First-principles data

r²SCAN ΔSCF run on zinc-blende Si0.5Ge0.5, Sb-Sn pair (Sb_Si–Sn_Ge), an ordered alloy, charge +1, atom: Sb with 3 Ge at 2.60 Å and 1 Sn at 2.75 Å, part of the defect (remark: such values missed their lab check, which had only other elements; one k-point can split like atoms by about 0.3 eV) finished: Sb 3d XPS chemical shift vs. Sb on the Si site (q = +1) = -0.11 eV, Sb 3d initial-state CLS vs. Sb_Si (q = +1) = -0.11 eV, Sb 3d XPS shift due to final-state effects (referenced to antimony substituting for silicon in the +1 charge state) = 0.00 eV
PBEsol ΔSCF on r²SCAN geometries run on Ge, Sb-O pair (Sb_Ge–O_i), at the measured lattice, charge +1, atom: Sb with 4 Ge at 2.58 to 2.63 Å and 1 O at 2.89 Å, part of the defect (remark: such values missed their lab check, which had only other elements; one k-point can split like atoms by about 0.3 eV) finished: Sb 3d XPS chemical shift vs. Sb on the Ge site (q = +1) = -0.13 eV